Calculated properties

With rev-vdW-DF2, we obtain for Sc2Ge2Te5 (space group No. 164) (-0.75% (0001) biaxial strain) a unit-cell edge length a of 4.137 Å, a c-axis length of 17.16 Å, a density of 5.701 g cm⁻³, an avg. NN distance r_NN of 2.908 Å, a shortest Sc nearest-neighbour distance of 2.837 Å and a longest center-to-vertex distance in the Sc coordination polyhedron of 3.057 Å.
With GGA-PBE, we obtain for the manganese iron silicide Mn3FeSi4 (space group No. 146) (uniaxial strain ε = +2% along [0001]) a unit-cell edge length a of 6.342 Å, a c-axis length of 7.922 Å, a density of 6.013 g cm⁻³, an avg. NN distance r_NN of 2.283 Å, a shortest Fe nearest-neighbour distance of 2.295 Å and a longest center-to-vertex distance in the Fe coordination polyhedron of 2.772 Å.